{"formula": "SiC", "sg": "I-4m2", "case": "Al substituting for Si, under +0.5% of biaxial strain in the (001) plane, 1 in 16", "xc": "GGA-PBE", "lattice constant a [Å]": 3.112, "lattice constant c [Å]": 4.388, "mean distance from the doped site to its 4 nearest neighbours [Å]": 1.994, "change in volume per atom [%]": 0.535}
{"formula": "CsCdBr3", "sg": "P63/mmc", "xc": "r²SCAN", "lattice constant a [Å]": 7.754, "lattice constant c [Å]": 6.764, "density [g/cm³]": 4.573, "mean distance to the nearest neighbour [Å]": 3.009, "shortest distance between two atoms [Å]": 2.792, "experimental value": "a = 7.681, c = 6.726 Å (hexagonal), density 4.77 g/cm³ (hexagonal)"}
{"formula": "In3GaAs3Bi", "sg": "Amm2, no. 38", "case": "As-site Se (SeAs) (next to 2 Ga and 2 In), 1 in every 12 substituted", "xc": "r²SCAN", "lattice constant a [Å]": 4.385, "lattice constant b [Å]": 8.749, "lattice constant c [Å]": 12.43, "mean distance from the doped site to its 4 nearest neighbours [Å]": 2.781, "change in volume per atom [%]": 1.349}
{"formula": "Sn2CuAuNi4", "sg": "R-3m, no. 166", "case": "Ni-site Li (LiNi) (next to 3 Au, 1 Cu, 6 Ni and 4 Sn), 1 in every 16 substituted", "xc": "GGA-PBEsol", "lattice constant a [Å]": 4.240, "lattice constant c [Å]": 20.96, "mean distance from the doped site to its 14 nearest neighbours [Å]": 2.803, "change in volume per atom [%]": 0.431}